Crystal  Method  Interfacial work of separation [J/m²]  d_min (film–substrate) [Å]  ΔΦ (film relative to the substrate) [eV]
Fm-3m Au(111) grown on P6_3/mmc Os(0001), coincidence cell 4  r2SCAN+rVV10  3.29  2.67  -0.132